Computed values

harmonic transition-state theory on r²SCAN+rVV10//rev-vdW-DF2 run on reaction MoH2Cp2* → MoH2(Cp)* + (Cp)* on Mo(110) precovered with 1.1 (Cp) per nm², 1.75 nm² cell (remark: the same calculation in rev-vdW-DF2 missed its lab check on clean surfaces' barriers; it may split as it lands; the barrier may be far too high, as the path may not begin at the reactant's lowest pose; may be too fast, as any rise to the separated fragments isn't counted) finished: log10 of the forward rate constant in s⁻¹ (200 °C) = 7.8, log10 of the forward rate constant in s⁻¹ (300 °C) = 8.7, log10 of the forward rate constant in s⁻¹ (400 °C) = 9.4
harmonic transition-state theory on optB88-vdW//rev-vdW-DF2 run on CH₃C(C)C(CH₃)CHO* + O* → CH₃C(C)C(CH₃)CO* + OH* on Ru(101̄5) (remark: the same calculation in rev-vdW-DF2 missed its lab check on barriers) finished: log10 of the forward rate constant in s⁻¹ (200 °C, per site at unit coverages) = -5.9, log10 of the forward rate constant in s⁻¹ (300 °C, per site at unit coverages) = -2.5, log10 of the forward rate constant in s⁻¹ (400 °C, per site at unit coverages) = -0.1, log10 of the backward rate constant in s⁻¹ (300 °C, per site at unit coverages) = -3.1